{"compound": "Sr3ZrHf2O9", "space_group": "P4/mmm", "system": "(110) in-plane biaxial strain of -0.75%", "method": "MACE-MPA-0 (machine-learned potential)", "energy difference ΔE with respect to the unstrained lattice [meV atom⁻¹]": 1.600, "half-trace of the in-plane stress tensor (compression negative) [GPa]": -2.401}
{"compound": "Hf2ZrSe6", "space_group": "P-3m1", "system": "-2% biaxial strain in the (0001) plane", "method": "PBE+D3(BJ)", "energy difference ΔE with respect to the unstrained lattice [meV atom⁻¹]": 8.668, "half-trace of the in-plane stress tensor (compression negative) [GPa]": -2.735}
{"compound": "LaH2F", "space_group": "P6/mmm", "system": "-1% uniaxial strain parallel to [11-20]", "method": "PET-OMAD-S (machine-learned potential)", "energy difference ΔE with respect to the unstrained lattice [meV atom⁻¹]": 0.483, "σ_uniaxial (tensile > 0) [GPa]": -0.847}
{"compound": "delafossite copper indium oxide", "space_group": "R-3m", "system": "(11-20) in-plane biaxial strain of -1.6%", "method": "PBEsol+D3", "energy difference ΔE with respect to the unstrained lattice [meV atom⁻¹]": 5.723, "half-trace of the in-plane stress tensor (compression negative) [GPa]": -4.228}
{"compound": "In6Se7", "space_group": "P21/m", "system": "-0.8% uniaxial strain parallel to [010]", "method": "PET-OMat-S (machine-learned potential)", "energy difference ΔE with respect to the unstrained lattice [meV atom⁻¹]": 0.293, "σ_uniaxial (tensile > 0) [GPa]": -0.435}
{"compound": "ScInGa2O6", "space_group": "R3", "system": "-2% uniaxial strain parallel to [1-100]", "method": "SevenNet-0 (machine-learned potential)", "energy difference ΔE with respect to the unstrained lattice [meV atom⁻¹]": 2.747, "σ_uniaxial (tensile > 0) [GPa]": -3.903}
{"compound": "InGa2AlO6", "space_group": "Cm", "system": "(001) in-plane biaxial strain of -0.8%", "method": "PBE", "energy difference ΔE with respect to the unstrained lattice [meV atom⁻¹]": 1.365, "half-trace of the in-plane stress tensor (compression negative) [GPa]": -2.374}
{"compound": "potassium metaniobate", "space_group": "P4mm", "system": "-2.25% uniaxial strain parallel to [110]", "method": "WC", "energy difference ΔE with respect to the unstrained lattice [meV atom⁻¹]": 5.404, "σ_uniaxial (tensile > 0) [GPa]": -5.976}
{"compound": "CuAu-ordered Ga2PAs", "system": "(001) in-plane biaxial strain of -3%", "method": "GFN1-xTB (tight binding)", "energy difference ΔE with respect to the unstrained lattice [meV atom⁻¹]": 13.93, "half-trace of the in-plane stress tensor (compression negative) [GPa]": -3.291}
{"compound": "Ge3Si", "space_group": "Pmn21", "system": "+0.75% uniaxial strain along [001]", "method": "LDA", "energy difference ΔE with respect to the unstrained lattice [meV atom⁻¹]": 0.580, "σ_uniaxial (tensile > 0) [GPa]": 1.153}
{"compound": "Sr2PdO3", "space_group": "Immm", "system": "+2% [001] uniaxial strain, lateral dimensions fixed", "method": "PBEsol", "energy difference ΔE with respect to the unstrained lattice [meV atom⁻¹]": 4.261, "σ_uniaxial (tensile > 0) [GPa]": 4.691}
{"compound": "LaTiTaO6", "space_group": "Pna21", "system": "(001) in-plane biaxial strain of -0.75%", "method": "PET-OMAD-S+D3(BJ) (machine-learned potential)", "energy difference ΔE with respect to the unstrained lattice [meV atom⁻¹]": 1.376, "half-trace of the in-plane stress tensor (compression negative) [GPa]": -2.356}
{"compound": "NbTa2O6", "space_group": "P-3m1", "system": "(0001) in-plane biaxial strain of +1.2%", "method": "CHGNet 0.3.0 (machine-learned potential)", "energy difference ΔE with respect to the unstrained lattice [meV atom⁻¹]": 2.089, "half-trace of the in-plane stress tensor (compression negative) [GPa]": 2.388}
{"compound": "Mg4Zn3O7", "space_group": "Cm", "system": "+1.5% uniaxial strain parallel to [001]", "method": "PBEsol", "energy difference ΔE with respect to the unstrained lattice [meV atom⁻¹]": 1.786, "σ_uniaxial (tensile > 0) [GPa]": 4.272}
{"compound": "ZrGeTe", "space_group": "P4/nmm", "system": "+2.4% [001] uniaxial strain, lateral dimensions fixed", "method": "r2SCAN+rVV10", "energy difference ΔE with respect to the unstrained lattice [meV atom⁻¹]": 2.814, "σ_uniaxial (tensile > 0) [GPa]": 1.088}
{"compound": "PtPdSi2", "space_group": "Pmn21", "system": "+2.4% uniaxial strain parallel to [100]", "method": "PET-MAD-S 1.6 (machine-learned potential)", "energy difference ΔE with respect to the unstrained lattice [meV atom⁻¹]": 3.001, "σ_uniaxial (tensile > 0) [GPa]": 2.672}
{"compound": "Hf4CP4", "space_group": "I4/mmm", "system": "-3.6% biaxial strain in (001), no Poisson relaxation", "method": "PBE", "energy difference ΔE with respect to the unstrained lattice [meV atom⁻¹]": 52.46, "half-trace of the in-plane stress tensor (compression negative) [GPa]": -10.48}
{"compound": "cubic cadmium monosulfide", "space_group": "F-43m", "system": "+0.75% uniaxial strain parallel to [111]", "method": "Stillinger-Weber (force field)", "energy difference ΔE with respect to the unstrained lattice [meV atom⁻¹]": 0.483, "σ_uniaxial (tensile > 0) [GPa]": 0.831}
{"compound": "K4ZnP2", "space_group": "R-3m", "system": "applied [0001]–[1-100] shear of +1.5%", "method": "PBE", "energy difference ΔE with respect to the unstrained lattice [meV atom⁻¹]": 0.126, "τ [GPa]": 0.076}
{"compound": "lithium tetrathiophosphate", "space_group": "I-42m", "system": "(110) in-plane biaxial strain of +0.75%", "method": "PBE", "energy difference ΔE with respect to the unstrained lattice [meV atom⁻¹]": 0.316, "half-trace of the in-plane stress tensor (compression negative) [GPa]": 0.376}
{"compound": "Fe2InP", "space_group": "P21", "system": "-2.4% biaxial strain in (100), no Poisson relaxation", "method": "PBEsol", "remark": "doubtful", "energy difference ΔE with respect to the unstrained lattice [meV atom⁻¹]": 14.72}
{"compound": "TiTaWSi6", "space_group": "P2", "system": "+3% uniaxial strain along [001]", "method": "PET-OMat-S (machine-learned potential)", "energy difference ΔE with respect to the unstrained lattice [meV atom⁻¹]": 12.01, "σ_uniaxial (tensile > 0) [GPa]": 8.765}
{"compound": "4H-ZnS", "space_group": "P63mc", "system": "-0.8% biaxial strain in the (10-10) plane", "method": "PET-OMat-S+D3(BJ) (machine-learned potential)", "energy difference ΔE with respect to the unstrained lattice [meV atom⁻¹]": 1.086, "half-trace of the in-plane stress tensor (compression negative) [GPa]": -1.106}
{"compound": "TiSiO4", "space_group": "Cmmm", "system": "+1% biaxial strain in the (001) plane", "method": "rigid-ion Morse (force field)", "energy difference ΔE with respect to the unstrained lattice [meV atom⁻¹]": 2.488, "half-trace of the in-plane stress tensor (compression negative) [GPa]": 4.143}
{"compound": "ZrTiS4", "space_group": "P-3m1", "system": "(0001) in-plane biaxial strain of +2.4%", "method": "LDA", "energy difference ΔE with respect to the unstrained lattice [meV atom⁻¹]": 11.78, "half-trace of the in-plane stress tensor (compression negative) [GPa]": 3.997}
{"compound": "spinel AgIn5S8", "system": "+2% biaxial strain in (001), no Poisson relaxation", "method": "SevenNet-0 (machine-learned potential)", "energy difference ΔE with respect to the unstrained lattice [meV atom⁻¹]": 6.860, "half-trace of the in-plane stress tensor (compression negative) [GPa]": 2.194}
{"compound": "Sn4S7Se", "space_group": "P3m1", "system": "+2.4% biaxial strain in (0001), no Poisson relaxation", "method": "LDA", "remark": "doubtful: it includes the strain energy of another functional's geometry", "energy difference ΔE with respect to the unstrained lattice [meV atom⁻¹]": 25.16}
{"compound": "Cs2ClBr", "space_group": "P4/mmm", "system": "(001) in-plane biaxial strain of +3.6%", "method": "PBEsol", "energy difference ΔE with respect to the unstrained lattice [meV atom⁻¹]": 9.496, "half-trace of the in-plane stress tensor (compression negative) [GPa]": 1.246}
{"compound": "Zn6GaAl3O12", "space_group": "Cm", "system": "+1% biaxial strain in the (001) plane", "method": "SevenNet-l3i5 (machine-learned potential)", "energy difference ΔE with respect to the unstrained lattice [meV atom⁻¹]": 1.459, "half-trace of the in-plane stress tensor (compression negative) [GPa]": 2.123}
{"compound": "Pt3PdGeSi3", "space_group": "Pm", "system": "(100) in-plane biaxial strain of +3%", "method": "SevenNet-0 (machine-learned potential)", "energy difference ΔE with respect to the unstrained lattice [meV atom⁻¹]": 11.58, "half-trace of the in-plane stress tensor (compression negative) [GPa]": 3.891}
{"compound": "AlGa3N4", "space_group": "Cm", "system": "applied [001]–[010] shear of +4.5%", "method": "LDA", "energy difference ΔE with respect to the unstrained lattice [meV atom⁻¹]": 7.977, "τ [GPa]": 5.213}
{"compound": "Cd7SSe2Te4", "space_group": "Cm", "system": "+1.6% biaxial strain in (001), no Poisson relaxation", "method": "Stillinger-Weber (force field)", "energy difference ΔE with respect to the unstrained lattice [meV atom⁻¹]": 5.196, "half-trace of the in-plane stress tensor (compression negative) [GPa]": 1.653}